First-principles data

[r2SCAN on PBEsol geometries] cubic Ta [Im-3m], random distribution of Nb on the Ta sublattice, concentration of 6.0 per 100 host sites: N(EF) = 1.2 states/(eV atom)
[PBEsol on rescaled r2SCAN geometries] TiSi2 [Cmcm], free-standing 0.8 nm thick (110) film, 14 atomic layers, both faces Si-terminated and cut 0.40 Å above the next Si layer: N(EF) = 0.591 states/(eV atom)
[PBEsol on rescaled r2SCAN geometries] trigonal Pt2Al3 [P-3m1], freestanding 1.03-nm-diameter nanowire oriented along the [10-10] direction, 38 atoms per unit cell, composition Al22Pt16: N(EF) = 0.301 states/(eV atom)
[r2SCAN on PBEsol geometries] cubic Ir [Fm-3m], random distribution of As on the Ir sublattice, concentration of 2.9 per 100 host sites: N(EF) = 0.86 states/(eV atom)